[r2SCAN] monoclinic Mn2NiPd8 (C2/m): formation energy = -0.23 eV/atom
[r2SCAN] cubic AgInRuSc (F-43m): formation energy = -0.28 eV/atom
[r2SCAN] tetragonal GaPTi4 (P4/mcc): formation energy = -0.73 eV/atom
[r2SCAN] tetragonal MgPd2Y2 (P4/mbm): formation energy = -0.78 eV/atom
[r2SCAN] monoclinic Au2NbPd2 (C2/m): formation energy = -0.32 eV/atom
[r2SCAN] tetragonal As3GeIr4Sr2 (P-4m2): formation energy = -0.66 eV/atom
[r2SCAN] monoclinic LaOSe2Ti (C2/m): formation energy = -2.44 eV/atom
[r2SCAN] Ca5Pd4In (P4/mmm): formation energy = -0.63 eV/atom
[r2SCAN] orthorhombic Cr2GeMo (Ama2): formation energy = 0.00 eV/atom
[r2SCAN] orthorhombic ordered ScPt2Ge0.5Si0.5 (Amm2): formation energy = -1.13 eV/atom
[r2SCAN] orthorhombic O9P3Sb (C2221): formation energy = -2.09 eV/atom
[r2SCAN] KCu4MgV3O13 (P21/m): formation energy = -1.95 eV/atom
[r²SCAN+rVV10] tetragonal Bi3I3O4Sr (I4mm): formation energy = -1.49 eV/atom
[r2SCAN] monoclinic CSe3Zr3 (P21/m): formation energy = -1.45 eV/atom
[r2SCAN] tetragonal Ag5Ca2Ga2 (P4/mmm): formation energy = -0.23 eV/atom
[r2SCAN] BaPdO3 (C2/m): formation energy = -1.64 eV/atom
[r2SCAN] rhombohedral AgMgPdSr (R3m): formation energy = -0.44 eV/atom
[r2SCAN] monoclinic Ag3Ca2O6Ru (C2/m): formation energy = -1.54 eV/atom
[r2SCAN] tetragonal CuGaZr4 (P4/mcc): formation energy = -0.30 eV/atom
[r2SCAN] tetragonal As4CuNi3Sr2 (P-4m2): formation energy = -0.69 eV/atom
[r²SCAN+rVV10] vacancy-ordered double perovskite rubidium hexachloropalladate (Fm-3m): formation energy = -1.50 eV/atom
[r2SCAN] MnFeZnN (R3m): formation energy = -0.16 eV/atom
[r2SCAN] cubic GaRhScZn (F-43m): formation energy = -0.68 eV/atom
[r²SCAN+rVV10] triclinic C14H13BrN2PdS (P-1): formation energy = 0.01 eV/atom
[r²SCAN+rVV10] CaYCuTeSe2 (Cmcm): formation energy = -1.60 eV/atom
[r2SCAN] orthorhombic Ga2Pd2Sc (Pmmn): formation energy = -0.72 eV/atom
[r2SCAN] Sr2Ir3AgGe4 (P-4m2): formation energy = -0.52 eV/atom
[r2SCAN] rhombohedral Ag4Ca2LaSr (R-3m): formation energy = -0.27 eV/atom
[r2SCAN] orthorhombic PdPt6Zn5 (Immm): formation energy = -0.55 eV/atom
[r2SCAN] tetragonal La5Si2Te (I4/mcm): formation energy = -0.89 eV/atom
[r2SCAN] monoclinic CaHfLa2P4 (P2/m): formation energy = -1.55 eV/atom
[r2SCAN] triclinic Al11Ni4 (P-1): formation energy = -0.35 eV/atom